DFT results

Task: estimate the r²SCAN result for Na3Mg2SbS6 (space group C2/m, monoclinic).
Answer: mass density 2.97 g/cm^3, energy above the convex hull of competing phases -12 meV per atom and cohesive energy Ec 3.44 eV atom⁻¹

Q: What does r²SCAN give for interstitial C in YTiNi (space group P4/nmm)?
A: The binding energy of a single interstitial C atom is 0.10 eV, the effective volume of one added carbon atom is 4.6 Å³ and the ΔM_tot of the cell on adding one C atom is 0.00 Bohr magnetons.

Q: What does r²SCAN give for ErRh3Zn2 (space group P-3m1, trigonal) (remark: 4f moments left out)?
A: The net spin moment is 0.00 μ_B/atom.

Task: estimate the r²SCAN result for the Zr5CuPb3 (10-10) surface (space group P63/mcm, hexagonal).
Answer: surface energy 1.28 J/m2

Q: What does the study of a defect (r2SCAN, along one configuration coordinate) give for Pb-site Cu in ordered PbZr0.6Ti0.4O3 (space group Cm, monoclinic)?
A: The full width at half-maximum (FWHM) of the defect-related PL band at 300 K is 0.69 eV and the defect electron-phonon coupling strength (Huang-Rhys S) is 41.0.

Q: What does r2SCAN+rVV10 give for HfFeP (space group Pnma) (no spin)?
A: The theoretical band-gap energy is 0.00 eV.

Task: estimate the r2SCANh result for CaMg15C8 (space group F-43m).
Answer: mass density 2.53 g/cm^3 and energy above the convex hull of competing phases 221 meV per atom

Task: estimate the r²SCAN result for Hf2NbPb (space group P4/mmm, tetragonal).
Answer: compression modulus 121 GPa

Task: estimate the a search for surface states (r2SCAN) result for YBi15O24 (space group Pm) (remark: may differ on a face or cut of like energy; a learned potential puts a cut that couldn't be used 0.12 J/m² lower; the crystal distorts in a learned potential).
Answer: theoretical surface Eg with a semi-local functional 1.84 eV

Task: estimate the r2SCAN+rVV10 result for a neutral Ag vacancy in AgIn3As2Se2 (space group Fmm2).
Answer: total magnetic moment difference (cell with one vacancy minus perfect cell) 0.00 Bohr magnetons

Task: estimate the r²SCAN result for Gd3Sc2Al3O12 (space group Ia-3d, cubic).
Answer: ΔEf -3.66 eV atom⁻¹

Task: estimate the r²SCAN result for the (210) surface of PbPtSe (space group P213).
Answer: ionization potential (IP) 4.59 eV

Q: What does r2SCAN+rVV10 give for ordered ZnSn0.5Si0.5P2 (space group I-4, tetragonal)?
A: The particle elongation (Gibbs–Wulff construction) is 1.08, the flatness of the Wulff polyhedron is 1, the area fraction of the dominant facet family in the Wulff shape is 34 %, the area-weighted mean surface energy from the Wulff construction is 1.09 J/m2, the formation energy of a 5 nm nanoparticle is -0.149 eV atom⁻¹ and the sphericity Ψ of the equilibrium particle shape is 0.96.

Q: What does r²SCAN give for La7MgInAl7O24 (space group P1, triclinic)?
A: The ΔEf is -3.34 eV atom⁻¹.

Task: estimate the r2SCAN+rVV10 result for the (011) surface of DySeF (space group Pnma) (remark: 4f levels left out).
Answer: depth of the valence band maximum below the vacuum level in semilocal DFT 6.20 eV and electron affinity (semilocal DFT) 2.96 eV

Task: estimate the r2SCAN with spin-orbit coupling result for Cd4Te3Se (space group Pmm2).
Answer: r2SCAN spin splitting at the conduction band minimum 0.000 meV, linear-in-k spin-splitting parameter of the conduction band edge from r²SCAN 0.04 eV Å, Rashba-like share of the spin pattern at the bottom of the conduction band (r2SCAN meta-GGA) 0.00 % and r2SCAN VBM valley splitting 0.000 meV